Calculated properties

Crystal & Symmetry & Case & Method & Remark & Result \\
\hline
In3O3F2 & C2/m & gap: G0W0, wavelength: 589, thickness: 500 & an independent-particle absorption spectrum (r2SCAN, shifted to G0W0's gap) & - & calculated absorption onset relative to the band gap 0.20 eV; refractive index at 589 nm 1.78; birefringence (λ = 589 nm) 0.035 \\
orthorhombic Ca$_7$ZrIrZn & Cmcm, no. 63 & wavelength: 633, thickness: 10 & r²SCAN & - & lowest plasma energy ħω_p over all polarisations 1.22 eV; principal plasma energy ratio ħω_p,mid/ħω_p,max 0.84; reflectance R at λ = 633 nm 63 %; plasmonic quality factor −ε$_1$/ε$_2$ at 633 nm 0.96; CIELAB L* 81; CIELAB a* -3 \\
Sc2ZrS5 & C2/m & - & r²SCAN & - & atomic volume 22.6 Å^3/atom \\
tetragonal Al$_2$WO$_6$ & P4$_2$/mnm, no. 136 & - & r2SCAN+U & - & clamped-ion dielectric permittivity ε(∞) 4.39; lowest zone-center optical phonon frequency 92 cm-1; highest zone-centre vibrational frequency including the LO shift 906 cm-1; lowest polar phonon frequency 92 cm-1; static birefringence 0.12 \\
tetragonal CuSiBO$_4$ & I-4, no. 82 & - & r2SCAN+U & - & B$_0$ 138 GPa \\
triclinic barium hexatitanate (BaTi$_6$O$_{13}$) & P-1, no. 2 & - & HSE06 & - & calculated band gap E$_g$ 4.31 eV \\
Cu12Al17 & I-43m & wavelength: 1240, thickness: 10 & r²SCAN & - & lowest plasma energy ħω_p over all polarisations 5.59 eV; principal plasma energy ratio ħω_p,mid/ħω_p,max 1; reflectance R at λ = 1240 nm 84 %; plasmonic quality factor −ε$_1$/ε$_2$ at 1240 nm 0.87; CIELAB L* 89; CIELAB a* 0.00 \\
hexagonal CoBeB & P-62m, no. 189 & - & r²SCAN & - & volumetric mass density 5.65 g cm⁻³; atomization energy per atom 5.13 eV per atom; Fermi-level density of states 0.271 per eV per atom \\
Si3F10 & P1 & - & r²SCAN & - & ε$_∞$ (r2SCAN) 1.77 \\
(0001) trigonal SrZrTeO$_6$ surface & P312, no. 149 & - & r²SCAN & may be polar & surface energy 1.89 J/m^2 \\
LaYN2 & R-3m & - & HSE06 & - & formation energy -1.54 eV per atom \\
delafossite AgTaN$_2$ & - & - & HSE06 & - & formation energy -0.51 eV per atom \\
LiMg2Cu3 & P63/mmc & - & r²SCAN & - & principal plasma energy ratio ħω_p,mid/ħω_p,max 1; total solar absorptance of a smooth, flat surface 19 %; light transmittance τ$_v$ of a layer of thickness 10 nm under daylight illumination 36 %; plasmonic quality factor −ε$_1$/ε$_2$ at 800 nm 1.58; reflectance R at λ = 800 nm 86 %; absolute reflectance anisotropy between polarizations at 800 nm 12 points \\
chalcopyrite cadmium silicon diarsenide & I-42d, no. 122 & wavelength: 850, thickness: 800, diameter: 10, bias: 2.8, gap: HSE06, bands: hse06 & HSE06, with r2SCAN's spin-orbit correction & - & calculated bandgap of the photodiode absorber 1.47 eV \\
BiSbTe4 & P3m1 & - & r²SCAN & - & magnetic moment per atom 0.00 μ_B/atom \\
tetragonal Ca$_3$LaInO$_4$ & I4mm, no. 107 & - & r²SCAN & - & principal plasma energy ratio ħω_p,mid/ħω_p,max 1; total solar absorptance of a smooth, flat surface 65 %; light transmittance τ$_v$ of a layer of thickness 10 nm under daylight illumination 70 %; plasmonic quality factor −ε$_1$/ε$_2$ at 633 nm 0.00; reflectance R at λ = 633 nm 36 %; absolute reflectance anisotropy between polarizations at 633 nm 19 points \\
Li3MgB6C6 & P312 & - & r²SCAN & - & B$_0$ 147 GPa \\
alpha-As2Te3 & C2/m & temperature: 300, carriers: holes, doping: 19 & phonons at Γ and the response to a field (r2SCAN+rVV10) & - & ε$_{static}$ as supplied to AMSET 90.3; effective energy of the polar optical phonons 16 meV \\
monoclinic Hg$_2$TeF$_5$ & Cm, no. 8 & wavelength: 633, thickness: 10 & r2SCAN, for the best-conducting or the mean polarisation & - & lowest plasmon energy (best-conducting or mean polarization) 1.98 eV \\
orthorhombic CdZn$_2$Sb$_3$ & Pbca, no. 61 & - & r²SCAN & - & calculated band gap E$_g$ 0.33 eV \\
rhombohedral Sc$_3$InS$_6$ & R3, no. 146 & - & r²SCAN & - & lattice thermal conductivity along the most conductive direction at 300 K (BTE, r2SCAN) 3.14 W/(m K) \\
HfNb2C3 & P4/nmm & - & r²SCAN & - & volumetric mass density 9.52 g cm⁻³; energy above the convex hull of competing phases 18 meV per atom; atomization energy per atom 7.79 eV per atom; Fermi-level density of states 0.30 per eV per atom \\
rhombohedral GaSiTe & R-3m, no. 166 & - & r2SCAN+rVV10 & - & atomic volume 26.6 Å^3/atom \\
trigonal La$_6$Al$_{14}$Sn$_{20}$Sb$_{19}$ & P-3m1, no. 164 & gap: HSE06, wavelength: 365, period: 100, width: 30, height: 150 & r2SCAN, with independent particles & - & index of refraction of the film at 365 nm 3.85; film extinction coefficient at 365 nm 2.48 \\